Calculated properties

| Crystal | Case | Functional | Remark | BE(F 1s) relative to E_vac of the surface prior to adsorption (single-line experimental calibration) [eV] |
|---|---|---|---|---|
| bare monoclinic-phase HfO₂ (1̄11) substrate | F atom (bonded to Hf of the surface) of reacted TaF5 (split into F4Ta (on Hf and O) and F (on Hf)), coverage 0.76 per nm² | PBEsol ΔSCF on r2SCAN+rVV10 geometries | its lab check passed, but had no case like this; other products may be lower | 689.22 |